Computed values

| Compound | Symmetry | Case | measured | Theory | Result |
|---|---|---|---|---|---|
| Al26 B1 P27 | F$\bar{4}$3m | - | - | B3LYP | magnetic moment 0.00 μB per atom |
| hexagonal tantalum diboride | - | - | - | PBEsol | magnetic moment 0.00 μB per atom |
| Al2S3 | P-3m1 | - | Al2S3 (P61): cohesive energy = 4.59 eV per atom (heats of formation); Al2S3 (wurtzite): density = 2550 kg/m³ | r²SCAN+rVV10 | crystal density 2.68 g/cm^3; energy relative to competing phases 79 meV atom⁻¹; crystal binding energy relative to isolated atoms 4.52 eV atom⁻¹ |
| O6 Sc3 Y1 | P2$_1$/m | interstitial Cu atom | - | the study of a defect (r²SCAN, against HSE06's band edges) | ΔH$_f$ of the defect at E$_F$ = E$_{VBM}$ + E$_g$/2 in its most favorable growth limit 2.42 eV; E$_f$(Cu_i) at E$_F$ = E$_{VBM}$ + E$_g$/2 with μ_Cu at its elemental value 2.42 eV |
| Al7 Mg2(2$\bar{1}$$\bar{1}$1) surface | P$\bar{3}$1m | - | - | PBEsol | specific surface energy 0.82 J/m² |
| stannic sulfide | Fd$\bar{3}$m | - | - | r2SCAN | atomic volume 23.7 Å^3/atom |
| Ir1 P1 Sr1(201) surface | P2$_1$3 | - | - | r2SCAN | specific surface energy 1.19 J/m² |
| rock-salt indium(II) selenide | - | - | InSe (phase not stated): formation enthalpy = -28 kcal/mol (298 K) | r²SCAN+rVV10 | E$_f$ -0.56 eV atom⁻¹ |
| Ga2SeS | P-3m1 | - | - | vdW-DF3-opt2 | E$_f$ -0.61 eV atom⁻¹ |
| La1 Ni1 Zn1 | P$\bar{6}$2m | - | - | r²SCAN+rVV10 | atomic volume 19.4 Å^3/atom |
| Ba1 In2 S2 Te2 | Cccm | - | - | r²SCAN+rVV10 | energy of the self-trapped hole level above the valence band maximum 0.35 eV; STH binding energy 0.025 eV |
| Ta2VB4 | Immm | - | - | r2SCAN | atomic volume 9.8 Å^3/atom |